Simulation summary

crystal  symmetry  system  functional  remark  result
GaRh₅Y₆  C2/m  neutral carbon interstitial (Cᵢ), 24-atom cell, μi = μi(pure element)  HSE  doubtful: it includes the strain energy of another functional's geometry  formation energy 0.85 eV
Al₇Ni  Fm3̄m  neutral aluminum vacancy defect (Vac_Al) (next to 10 Al and 2 Ni), 64-atom supercell, Al-rich conditions  r²SCAN  -  formation energy 0.90 eV
NbS3-I  P-1  Cd substituting for Nb (site 1 of 2), 1 in 8  r2SCAN+D3(BJ)  -  substitution energy 3.35 eV
Se₈Ti₅  C2/m  -  HSE12s  -  density of states within about 0.4 eV of the Fermi level 0.429 states/eV per atom
ZrCoGe  Pnma  (010) surface, 7.8 Å film  r²SCAN  -  surface energy 2.28 J/m²
Pd₂SnTi  -  (100)-oriented film, film thickness ca. 8 Å, Miller indices {110} in the underlying tetragonal lattice, Pt substitution at the outermost Pd positions  HSE  -  calculated band gap 0.00 eV
cubic Laves phase LaRh₂  -  rhodium-site iron (Fe_Rh), 1 of 16 replaced  r²SCAN  -  lattice constant a 7.654 Å; mean distance from the doped site to its 6 nearest neighbours 2.596 Å; change in volume per atom 0.024 %
AsSnTe₃  -  arsenic-site lead (Pb_As) in a sheet, 1 of 7 replaced  r2SCAN+SOC  doubtful: the cells may differ in a second way, such as a distortion that only some of them made, so their differences needn't come from the stated change  work function 4.98 eV
Al₅CoPd₄  P4/mmm  -  HSE  -  magnetic moment 0.15 μB per atom
Al₂Co₄NiPt  C2/m  -  vdW-DF-cx  -  density of states within about 0.4 eV of the Fermi level 1.156 states/eV per atom; spin polarisation near the Fermi level -48.91 %; largest spin moment on one atom 1.268 μB
Ba2HgS3  Pnma  neutral S vacancy (site 2 of 3), 48-atom cell  GGA-PBEsol  -  calculated widest gap near the Fermi level 1.198 eV; calculated gap between filled and empty levels 1.198 eV
Co₄PdSc₅(110) surface  P4/mmm  4.3 Å thick film  r2SCAN+rVV10  -  work function 3.35 eV